1. Y₈NSe₄S₃ (No. 166): r2SCAN (remark: metallic, and in good metals electrons carry most of the heat) bulk-to-shear modulus ratio 1.65, longitudinal wave velocity 5.54 km/s, speed of sound (transverse waves) 3.21 km/s, mean sound speed 3.56 km/s, Debye temperature T_D 380 K, minimum lattice thermal conductivity 0.85 W/mK
2. GaZnIrMn (No. 216): r2SCAN spectral reflectance R(λ) at 450 nm 39 %, spectral reflectance R(λ) at 550 nm 44 %, spectral reflectance R(λ) at 633 nm 46 %, spectral reflectance R(λ) at 650 nm 46 %
3. ThAuLiTe₃ (No. 63): r2SCAN+rVV10 NN Au–Te separation 2.77 Å, NN Li–Te separation 3.02 Å, NN Th–Te separation 3.15 Å
4. Ta₂Pr₅O₁₂ (No. 12): r2SCAN atomic volume 15.3 Å3/atom
5. Cr₃RbS₅ (No. 12): r2SCAN conduction-band density-of-states effective mass 2.9 m₀, 300 K effective density of conduction-band states N_C 1.3e+20 cm⁻³, spacing of the two lowest conduction bands in the spin channel of the CBM 0.04 eV, effective hole mass 5.6 m₀, m_h* (DOS) 6.7 m₀, effective DOS N_v (T = 300 K) 4.3e+20 cm⁻³
6. Al₃Ca₃SbSi₂O₁₄ (No. 150): r2SCAN shifted to the HSE06 gap E_onset (direct absorption, α = 1/μm) 6.22 eV, theoretical absorption onset energy minus bandgap 0.23 eV, E_onset (direct absorption, α = 10/μm) 6.80 eV, linear absorption coefficient (direct transitions, 589 nm) 0.00 per μm, ideal solar cell efficiency η (thickness L = 0.5 μm, direct absorption) 0.0 %
7. MoW₆Ta₅ (No. 71): r2SCAN ⟨V_Bader⟩(Ta) 14.6 Å³, ⟨V_Bader⟩(W) 18.5 Å³, ⟨V_Bader⟩(Mo) 15.5 Å³
8. Y2CuGe6 (Amm2): r2SCAN unscreened plasma frequency 3.94 eV, Fermi-surface rms average of v_F 7.25 ×10⁵ m/s, resistivity–mean free path product (ρλ) 24.9 ×10⁻¹⁶ Ω m², smallest principal plasma frequency 2.89 eV, maximum plasma energy ħω_p 4.49 eV, ρ × λ (best axis) 20.7 ×10⁻¹⁶ Ω m²